Computed values

crystal  symmetry  system  method  surface energy σ [J/m^2]
Ag$_{2}$Au$_{3}$(001) surface  P4/m  -  GGA-PBEsol  1.18
Ti$_{5}$Rh(010) surface  Cmcm  -  r²SCAN  1.93
RbLa(SeO$_{3}$)$_{2}$(001) surface  C2/c  -  r²SCAN+rVV10  0.40
germanium ditelluride(103) surface  I$\bar{4}$2d  -  r²SCAN+rVV10  0.42
cobalt tellurite(010) surface  Pbca  -  r²SCAN  0.37
sodium orthoantimonate(021) surface  P2/c  -  r²SCAN  0.81
Tm$_{2}$Mn$_{12}$InSn$_{11}$(0001) surface  P$\bar{6}$m2  -  r²SCAN  0.87
Fe4Ni  I4/m  (431) surface  r²SCAN  2.59